{"formula": "PrTeI", "sg": "Pmmn, #59", "xc": "HSE06+D3", "mass density [g/cm3]": 5.56, "formation energy with respect to competing phases [meV per atom]": 120}
{"formula": "Zr4N", "sg": "Cmce, #64", "xc": "the RPA on formation and cohesion (on r2SCAN's orbitals)", "RPA cohesive energy [eV/atom]": 6.48}
{"formula": "Ni7MnAs2", "sg": "I4/mmm, #139", "case": "(0 0 1) facet", "xc": "DFT-r2SCAN", "E_vac − E_F [eV]": 4.34}
{"formula": "MgGeBr4", "sg": "P2/m", "xc": "r2SCAN+rVV10", "G-modulus [GPa]": 11, "Young's modulus E [GPa]": 28}